Compound; Symmetry; Case; Functional; Remark; Result; experiment
Co4Ga4Ho3; No. 71; -; revTPSS; -; "calculated density 9.39 g cm⁻³; total density of states (TDOS) at E_F 0.74 per eV per atom"; -
PtTe; No. 166; -; rev-vdW-DF2; -; total magnetic moment per atom 0.00 Bohr magnetons per atom; -
diopside (CaMgO6Si2); No. 15; (010) face; DFT (r2SCAN); -; "semi-local DFT ionization potential (IP) 7.65 eV; E_vac − E_CBM (semilocal DFT) 1.70 eV"; -
FeGeTa; No. 189; -; DFT (r2SCAN); -; "calculated density 11.90 g cm⁻³; ΔE vs. competing phases -16 meV per atom; cohesive energy E_c 5.75 eV per atom; total density of states (TDOS) at E_F 0.46 per eV per atom"; -
AsBi3S3; No. 11; -; r2SCAN+rVV10; -; atomic volume 27.1 Å^3/atom; -
Ag2O11Te4; No. 2; -; DFT (r2SCAN); -; "elastic shear modulus 40 GPa; Young's modulus 106 GPa"; -
Mn4O15Sr7; No. 14; (100) face; r2SCAN+U; with the H2O split; H2O adsorption energy at a metal or metalloid cation site -1.85 eV; -
Nb5Se8; No. 12; -; r2SCAN+rVV10; -; "calculated density 6.73 g cm⁻³; ΔE vs. competing phases 36 meV per atom; cohesive energy E_c 5.28 eV per atom; total density of states (TDOS) at E_F 0.28 per eV per atom"; -
Y2(CN2)3; R-3c; -; hybrid DFT (HSE06); -; atomic volume 16.2 Å^3/atom; -
CdCu6O8; No. 225; -; DFT (r2SCAN); -; formation energy from the elements -0.75 eV per atom; -
BiSbZn; No. 12; -; DFT (r2SCAN); -; formation energy from the elements 0.15 eV per atom; -
As2Ge2Se5; No. 164; -; r2SCAN+rVV10; -; E_exf 20.3 meV/Å²; -
C4H6O5N6; No. 4; -; hybrid DFT (HSE06); -; calculated electronic band gap 3.35 eV; -
AgAlMg2Se4; No. 121; -; hybrid DFT (HSE06); -; calculated electronic band gap 2.86 eV; -
MnSe4Sn2; No. 166; -; r2SCAN+rVV10; -; atomic volume 24.2 Å^3/atom; -
Ce4IrOs; No. 15; -; r2SCAN+rVV10; -; "calculated density 10.61 g cm⁻³; ΔE vs. competing phases 26 meV per atom; cohesive energy E_c 5.94 eV per atom; total density of states (TDOS) at E_F 1.88 per eV per atom"; -
CdCu2S2Se2Sn; No. 5; interstitial Ni; the study of a defect (r2SCAN, against HSE06's band edges); -; "ΔE_f of the defect at midgap under optimal growth conditions for its formation 1.47 eV; formation energy of the interstitial with the Fermi level at midgap, referenced to the pure element 1.28 eV"; -
AsSc4Te3; No. 194; -; r2SCAN+rVV10; -; atomic volume 23.9 Å^3/atom; -
L21 AlCo2Cr; -; -; DFT (r2SCAN); -; "elastic shear modulus 116 GPa; Young's modulus 295 GPa"; -
PRu2; No. 62; (210) face; DFT (r2SCAN); -; work function 4.74 eV; -
BiGa2Sb; No. 122; -; r2SCAN+rVV10; -; A({001})/A_total from the Wulff construction 0.0 %; -
ordered AlSb0.5As0.5; No. 122; -; DD-RSH-CAM with spin-orbit coupling; -; calculated DD-RSH-CAM direct–fundamental gap difference E_g,dir − E_g 0.00 eV; -
Ge2Pd5; No. 123; -; DFT (r2SCAN); -; atomic volume 15.4 Å^3/atom; -
BGe3Ta5; No. 193; -; r2SCAN+rVV10; -; "Wulff-shape surface energy Σγ_hkl A_hkl/ΣA_hkl 2.39 J/m2; Wulff area fraction of the main facet family 36 %; flatness of the equilibrium crystal habit 1; degree of elongation of the equilibrium particle shape 1.03; sphericity (Wulff construction) 0.97; 5 nm particle formation energy -0.245 eV per atom"; -
MgNiZn3Zr; No. 160; -; DFT (r2SCAN); -; "elastic shear modulus 45.1 GPa; Young's modulus 119 GPa"; -
Al5V4; No. 69; (001) face; DFT (r2SCAN); -; surface energy 1.33 J/m2; -
FeTe; No. 67; -; r2SCAN+rVV10; -; "E_exf 21.0 meV/Å²; exfoliation energy excluding the vdW contribution 5.45 meV/Å²"; -
Al6Fe; No. 63; interstitial O; DFT (r2SCAN); -; "excess volume of the cell with one added O atom over the pristine cell 7.2 Å3; Δμ_tot of the cell upon incorporation of a single O atom 0.00 μ_B"; -
AsInO4; No. 60; -; DFT (r2SCAN); -; calculated electronic band gap 2.41 eV; -
Bi7CuO32V8; No. 1; spin-paired calculation; DFT (r2SCAN); -; calculated electronic band gap 0.87 eV; -
bismuthinite (Bi2S3); -; -; r2SCAN+rVV10; -; "calculated density 6.81 g cm⁻³; ΔE vs. competing phases -83 meV per atom; cohesive energy E_c 3.30 eV per atom"; density 6.81 g/cm³ (bismuthinite, mineral, from specific gravity), cohesive energy 1393.7 kJ/mol (298 K, enthalpy of atomisation at 298.15 K)
ordered Ba0.5Sr3.5Al6O12Se; No. 160; -; hybrid DFT (HSE06); -; atomic volume 17.7 Å^3/atom; -